Calculated properties

3C-SiC [F-43m], interstitial Si, 3C polytype, charge +2, spin 1, about C3v symmetry, nucleus: C with 4 Si at 1.82 to 1.90 Å, 3.66 Å from the atom with the most spin, mean of 9 alike by PBEsol on HSE06 geometries (remark: the ground state is unsure; the cell is far too small for this state) → isotropic ¹³C hyperfine coupling constant 12.1 MHz, b(¹³C) (where A∥ = a + 2b) 0.03 MHz, ∫(ρ↑ − ρ↓) dV over the atom's Voronoi cell 0.008 electrons
C [Fd-3m], As on C's site next to interstitial C, charge 0, spin 1/2, about Cs symmetry, nucleus: C with 3 C at 1.40 to 1.45 Å and 1 As at 1.81 Å, 1.4 Å from the atom with the most spin by DD-PBE0 on HSE06 geometries (remark: its atoms moved far from the named sites) → isotropic ¹³C hyperfine coupling constant -27.2 MHz, b(¹³C) (where A∥ = a + 2b) -1.43 MHz, ∫(ρ↑ − ρ↓) dV over the atom's Voronoi cell 0.002 electrons
HZO (HfZrO4) [Pc, no. 7], C–Ta complex (C_{O}–Ta_{Hf}), polar orthorhombic phase, Hf and Zr in alternate (001) planes, charge 0, spin 1/2, on the O site with 2 Hf and 1 Zr at a mean 2.11 Å, about C1 symmetry, nucleus: C with 1 Ta at 1.97 Å, 1 Hf at 2.23 Å and 1 Zr at 2.26 Å, part of the defect and with the most spin by r²SCAN on HSE06 geometries (remark: this charge is never the stable one; in a test radical the isotropic part was over 25% off the all-electron value) → isotropic ¹³C hyperfine coupling constant 84.7 MHz, b(¹³C) (where A∥ = a + 2b) 55.2 MHz